Simulation summary

Hf2NSi (No. 71) | PET-OMat-S (machine-learned potential) | ΔEf -0.47 eV/atom
AuPt (No. 129) | r2SCAN | mass per unit volume 19.91 g/cm^3 | average nearest-neighbor distance 2.801 angstrom | length of lattice vector a 2.818 angstrom | cell length c 8.235 angstrom | shortest distance between gold and a neighbouring atom 2.818 angstrom
GeHfO3 (No. 160) | SG4 | hole effective mass (harmonic mean over directions) 1.372 mₑ
Ca2O4Pd (No. 65) | PBEsol | static dielectric constant ε0 10.7